First-principles data

Li2AgAl (F-43m)
functional: GGA-PBEsol
remark: not checked against measurements
electron-phonon coupling constant λ: 0.345
transport lambda from the Eliashberg transport spectral function, 2∫α²_trF(ω)/ω dω: 0.349
ω_log: 19.6 meV

N₂H₄ adsorbed on Mo(110) in the presence of 1.1 preadsorbed ethylbenzene molecules per nm², 1.75 nm² cell, PhEt: ethylbenzene
functional: RPBE//rev-vdW-DF2
remark: the same calculation in rev-vdW-DF2 missed its lab check on clean surfaces
Ead (negative = bound): -0.70 eV

oxidation of the Ga–Sb bond in the GaSb cluster model Ga(OH)₂(H₂O)-SbH₂ by H₂O₂ in aqueous solution, reactants plus 3 explicit H2O, etchant conc. 1 M, multistep oxidative route
functional: ωB97M-V/SMD//B3LYP-D4
remark: this method missed its lab check; B3LYP-D4 and ωB97M-V disagree, so the saddle may be misplaced; probably too high, as this functional overestimates saddles with a long O-O bond; the metal has fewer neighbors than in many solids, so may react far more easily than its film; the metal may hold too few waters; ωB97M-V's barriers on metals are below measured ones
ΔG‡ component at 25 °C from the electronic energy in vacuum: -36.1 kJ mol⁻¹
implicit solvation contribution to the free energy barrier at 25 °C: 82.7 kJ mol⁻¹
ZPE part of the Gibbs barrier (25 °C): 2.9 kJ mol⁻¹
thermal enthalpy part of the Gibbs energy barrier at 25 °C: -3.3 kJ mol⁻¹
entropic barrier −TΔS‡ at 25 °C: 62.3 kJ mol⁻¹

Al1 Ti1 (P4/mmm), free-standing 0.69 nm thick (111) film, 3-atomic-layer film, indexed in the four-atom cell setting
functional: r2SCAN meta-GGA
remark: this method missed its lab check on elements' work functions; magnetic here, unlike the bulk, perhaps spuriously
electron work function: 4.37 eV

the reaction SiI2N(CH3)2* → SiIN(CH3)2* + I* on Si-terminated C49-TiSi2(021) (axes a < c < b)
functional: RPBE//rev-vdW-DF2
remark: not checked against measurements
ΔE of reaction with adsorbates at infinite separation: -0.97 eV

diamond cubic Si (Fd-3m), gallium–vacancy pair (VSi–GaSi), charge 0, spin 1/2, about Cs symmetry, nucleus: Si with 4 Si at 2.35 to 2.37 Å, 5.95 Å from the atom with the most spin, mean of 2 alike
functional: DD-PBE0 on HSE06 geometries
atomic spin population (Voronoi partitioning): 0.024 electrons

amorphous Si₃N₄, surface groups: 4.3 NH₂/nm² + 4.3 NH/nm², reaction N-H* + Ru(EtCp)2 → N-Ru(EtCp)* + EtCpH (Ru(EtCp)2 = bis(ethylcyclopentadienyl)ruthenium) at a full inhibitor layer of 2,2,6,6-tetramethyl-3,5-heptanedione (enol) (bound by Hthd + NH2* → C11H19O2* + NH3; 1.7 per nm²), less one molecule per cell,, surface cell area 1.16 nm²
functional: r2SCAN+rVV10
remark: one patch of a glass that a learned potential made; the reference layer relaxed to a lower form; the slab has a lower form
q_Bader of the reacting N atom at the transition state: -1.60 e
q_Bader of the reacting H atom at the transition state: 0.29 e
q_Bader of the reacting Ru atom at the transition state: 0.80 e
q_Bader of the reacting C atom at the transition state: -0.14 e

SiCl4 adsorbed on bare IrO2(110), coverage 0.83 per nm², intact
functional: vdW-DF2
remark: the thin slab distorts; at best metastable, as a reacted form is lower in r2SCAN+rVV10
shortest Cl-Ir bond length between adsorbate and surface: 2.63 Å

free-standing monolayer PdS2 (pentagonal)
functional: HSE06 hybrid DFT
remark: such values missed their lab check
valence band maximum vs. vacuum: -6.20 eV

Cs5Hg19 (I4/m), r2SCAN structure
functional: LAK + Boltzmann transport with a constant mean free path
remark: the same calculation in r2SCAN missed its lab check
ordinary Hall coefficient R0 at 295 K in a weak field parallel to a (negative for electron-like carriers): -22.5 ×10⁻¹⁰ m³/C
RH (ordinary, B → 0, B ∥ c, T = 295 K, negative if electron-like): -19.1 ×10⁻¹⁰ m³/C
orientationally averaged weak-field ordinary Hall coefficient at 295 K: -21.4 ×10⁻¹⁰ m³/C

Ru(0001) (clean surface), reaction [C6H17NSi2]H* + Ru(EtCp)2 → [C6H17NSi2]Ru(EtCp)* + EtCpH (Ru(EtCp)2 = bis(ethylcyclopentadienyl)ruthenium) at a full inhibitor layer of hexamethyldisilazane (bound by SiMe3(NHSiMe3) → Si2C6H18N* + ½ H2; 1.9 per nm²), less one molecule per cell,, surface cell area 1.57 nm²
functional: r2SCAN+rVV10
remark: other bonds change too
H–C distance of the forming or breaking bond in the activated complex: 1.31 Å
Ru–N distance of the forming or breaking bond in the activated complex: 2.19 Å
N–H distance of the forming or breaking bond in the activated complex: 1.43 Å
d(Ru–C)_TS, shortest of 5 reacting pairs: 2.15 Å
largest of 5 reacting Ru–C interatomic distances at the saddle point: 3.24 Å

gas-phase dissociative ionization e⁻ + BMe2Cl → BMe2⁺ + Cl + 2 e⁻
functional: PBE0-D3(BJ)//ωB97X-D3(BJ)
remark: not checked against measurements
thermochemical reaction threshold ΔE(0 K): 11.35 eV

breakup of the free negative ion SnOF⁻ into SnF and O⁻ fragments
functional: ωB97M-V//ωB97X-D3(BJ)
remark: not checked against measurements
dissociation energy at 0 K: 4.93 eV

α-cristobalite SiO₂ cut along the (101) plane and hydroxylated to 4.9 Q³ Si–OH groups per nm², etch step (*O)3Zr(OH) + HCl(g) → (*O)3ZrCl + H2O(g) (HCl replacing OH; Zr in place of the reacting Si atom), cell area 1.63 nm²
functional: rev-vdW-DF2//r2SCAN+rVV10
remark: not checked against measurements; a lower adsorbed state, with the proton already passed, may exist
energy change on adsorption of the intact reactant (negative if bound): -0.44 eV

La7Pd3 (P63mc), r2SCAN structure
functional: HSE06 hybrid DFT
(ρ₀λ)_a, constant mean free path: 41.3 ×10⁻¹⁶ Ω m²
resistivity–mean free path product for transport along c, constant-λ approximation: 22.9 ×10⁻¹⁶ Ω m²
ρ0λ from the directionally averaged conductivity in the constant-mean-free-path approximation: 32.5 ×10⁻¹⁶ Ω m²

amorphous phase of MgAl₂O₄, reaction Mg-O + H2O → Mg-OH + H-O of one molecule with one Mg-O bond, attack at Mg in 5-fold O coordination, breaking a typical 2.08 Å bond to O, which has 1 Al and 3 Mg nearest neighbors and bond angles of 89°, 109° and 128° with that bond
functional: rev-vdW-DF2 on r2SCAN+rVV10 geometries
remark: barely checked against measurements; a learned potential made the glass; other bonds change too; probably about 0.2 eV too low, to judge by coupled cluster on molecules; the search is unsure in glasses with a metal; includes the molecule's move from another atom, where it may react more easily
reaction barrier measured from the molecule's most stable state beside the bond: 0.89 eV

InGaZnO₄ (amorphous, quench rate = 270 K/ps), O atom (neighbours Ga at 1.82 Å (which has 4 O), Ga at 1.88 Å (4 O), In at 2.28 Å (6 O); 2.59 Å from the defect) at an O vacancy (charge 0; the missing O was bonded to 2 In and 1 Ga; nearest metals In at 1.7 Å, In at 2.1 Å, Ga at 2.4 Å, Ga at 3.1 Å and Ga at 3.4 Å)
functional: r2SCAN meta-GGA
remark: such values missed their lab check; a learned potential made the glass; the structure isn't a minimum in HSE06
¹⁷O NMR quadrupolar coupling parameter C_Q: 5.88 MHz
electric-field-gradient (EFG) asymmetry η: 0.52

gaseous W(CO)4⁺, doublet, cation of: tetracarbonyltungsten
functional: r2SCAN-D4//ωB97X-D3(BJ)
electronic energy difference E(quartet) − E(doublet): 0.53 eV

amorphous Al₂O₃ surface at a coverage of 7.2 OH per nm², C atom (bonded to 3 H and C) of intact adsorbed EtCOOH, θ = 0.90 nm⁻²
functional: PBEsol ΔSCF on r2SCAN+rVV10 geometries
remark: not checked against measurements; one small patch, and a learned potential made the glass; the surface is metastable, as it has a lower form
core-level C 1s binding-energy shift (relative to C bonded to 3 H and C in gaseous EtCOOH): -0.46 eV

aqueous-phase F⁻ attack that cleaves the Si–N bond of the SiN_x model cluster Si(NH₂)₂F-NHSiH₃, 6 additional explicit H₂O, etchant at 1 mol L⁻¹, associative reaction path
functional: ωB97M-V/SMD//B3LYP-D4
remark: this method missed its lab check; probably overstates the barrier, as another protonated group would leave first; ωB97M-V's Si-N barriers are far below those from measured etch rates
maximum Gibbs energy rise from the reactants or any minimum to a later transition state at 25 °C: 62.8 kJ mol⁻¹
per-bond log10 TST rate (rate in s⁻¹) for 1 M etchant at T = 25 °C: 1.8

isolated neutral Sr–Tc diatomic system, for the lowest-energy unrestricted determinant found
functional: scalar-relativistic r2SCAN
expectation value of the total spin-squared operator S² at r = 0.3 Å: 0.75
expectation value of the total spin-squared operator S² at r = 0.35 Å: 1.75
expectation value of the total spin-squared operator S² at r = 0.4 Å: 0.75
expectation value of the total spin-squared operator S² at r = 0.45 Å: 0.75
expectation value of the total spin-squared operator S² at r = 0.5 Å: 0.75
expectation value of the total spin-squared operator S² at r = 0.6 Å: 0.75

hexagonal close-packed Pb, r2SCAN-optimized geometry
functional: r2SCAN + Boltzmann transport with a constant mean free path
remark: this method missed its lab check; a component's sign depends on the scattering that is assumed; the bands' parts of the mean Hall coefficient nearly cancel, so unequal scattering could change even its sign
ordinary Hall coefficient R0 at 295 K in a weak field parallel to a (negative for electron-like carriers): -0.030 ×10⁻¹⁰ m³/C
RH (ordinary, B → 0, B ∥ c, T = 295 K, negative if electron-like): 0.874 ×10⁻¹⁰ m³/C
orientationally averaged weak-field ordinary Hall coefficient at 295 K: 0.272 ×10⁻¹⁰ m³/C

bare Ir(111) slab, Ge atom (in Cl3Ge; bonded to 3 Cl, and to Ir of the surface) of reacted GeCl4 (split into Cl3Ge (on Ir) and Cl (on Ir)), θ = 0.98 nm⁻²
functional: r2SCAN ΔSCF on r2SCAN+rVV10 geometries
remark: not checked against measurements; a 3p hole stands in for the 3d one; other products may be lower
Ge 3d5/2 BE shift from Ge with 4 bonded Cl neighbors in GeCl₄ vapor (WF of the adsorbate-free surface added): -3.36 eV
initial-state Ge 3d5/2 binding energy shift (vs. Ge bound to 4 Cl in gaseous GeCl₄, work function of the adsorbate-free surface added): -0.58 eV
screening contribution ΔE_scr to the Ge 3d5/2 XPS shift from Ge with 4 Cl nearest neighbours in GeCl₄ vapour, after adding the surface's pre-adsorption work function: -2.78 eV

Rh2 Si1 (Pnma), off-center O on Si's site
functional: GGA-PBEsol
remark: not checked against measurements
ΔEf relative to the most stable O site (Rh-rich limit set by E_f = 0 for a native defect): 0.00 eV
ΔEf relative to the most stable O site (Si-rich limit set by E_f = 0 for a native defect): 3.19 eV
relative formation energy of O (most stable site = 0) at chemical potentials midway between the two limits: 1.12 eV

N2 Ta1 Ti1 (I4₁/amd), tungsten-for-titanium substitution (WTi), atomically ordered alloy
functional: RPBE on r2SCAN geometries
remark: not checked against measurements
W impurity formation energy, referenced to bulk W and bulk Ti: 3.77 eV

gaseous bromine trifluoride (BrF3), F atom (bonded to Br; F-Br 1.74 Å), free molecule
functional: r2SCAN on r2SCAN+rVV10 geometries
Q_Bader of F (ground state): -0.45 e
net Bader charge of the core-ionized fluorine atom, core-hole charge included: 0.11 e

adlayer of Me-amd on Si-terminated NiSi2(111), 1.54 nm² cell, Me-amd: N,N'-dimethylacetamidinate
functional: rev-vdW-DF2
remark: not checked against measurements; at best metastable in rev-vdW-DF2; a forced packing, past saturation
Ē_f per adsorbate (θ = 4.6 nm⁻², zero of energy: CH₄(g), NH₃(g), H₂(g)): 4.25 eV

YAl3N4 (Cm), Cr on Y's site, an ordered alloy
functional: DD-RSH-CAM
remark: this method missed its lab check
lowest charge state that is stable: -1 e

reaction AlH(dmap)* → Al(dmap)* + H* on Cu(111), dmap: 1-dimethylamino-2-propoxide
functional: harmonic transition-state theory on r2SCAN+rVV10//rev-vdW-DF2
remark: the same calculation in rev-vdW-DF2 missed its lab check on barriers
log10 of the forward rate constant in s⁻¹ at 200 °C: 13.0
log10 of the forward rate constant in s⁻¹ at 300 °C: 13.1
log10 of the forward rate constant in s⁻¹ at 400 °C: 13.1
common logarithm of the rate constant of the back reaction in s⁻¹ per site, at 300 °C and unit coverages: 11.6

CH₃NH₂ adsorbate on the Al/Sc-terminated Al₃Sc(111) facet
functional: optB88-vdW//rev-vdW-DF2
remark: the same calculation in rev-vdW-DF2 missed its lab check
Ead (negative = bound): -1.19 eV
formation energy relative to CH₄(g), NH₃(g) and H₂(g): -0.16 eV

an isolated pair of neutral Sn and Pt atoms, lowest electronic state found, head-on collision, by centre-of-mass energy
functional: scalar-relativistic ωB97M-V
remark: not checked against measurements; lacks spin-orbit coupling, which matters here
distance of closest approach at 1 eV: 1.893 Å
distance of closest approach at 3 eV: 1.835 Å
distance of closest approach at 10 eV: 1.702 Å
distance of closest approach at 30 eV: 1.517 Å
distance of closest approach at 100 eV: 1.260 Å
distance of closest approach at 300 eV: 1.009 Å

Ga₂O₃ (amorphous), O atom (bonded to 3 Ga; 3.75 Å from the defect) at interstitial H (charge -1; as H on metal; nearest metals Ga at 1.5 Å, Ga at 2.9 Å, Ga at 2.9 Å, Ga at 3.0 Å and Ga at 3.0 Å)
functional: r2SCAN meta-GGA
remark: not checked against measurements; a learned potential made the glass; usually not the lowest form at this charge; includes a lasting rearrangement of the glass; without the cell's charged background, about 0.2 eV higher per unit of positive charge; with the core hole its sign may differ
initial-state O 1s core-level shift (CLS) from the mean O binding energy in the defect-free film: 0.08 eV
O 1s BE shift (initial state only, same atom, defective minus pristine): 0.37 eV